K2SiP2 (Ibam), temp. 300 K by r2SCAN+rVV10 → ω at 50% κph accumulation 60 1/cm, ω at 90% κph accumulation 278 1/cm
Hf3O3N2 (Cm), temp. 300 K by DFT-r2SCAN → ω at 50% κph accumulation 55 1/cm, ω at 90% κph accumulation 150 1/cm
NaSi3BO8 (P-1), temp. 600 K by DFT-r2SCAN → ω at 50% κph accumulation 73 1/cm, ω at 90% κph accumulation 519 1/cm
GaAlSbAs (R3m), temp. 600 K by r2SCAN+rVV10 → ω at 50% κph accumulation 50 1/cm, ω at 90% κph accumulation 98 1/cm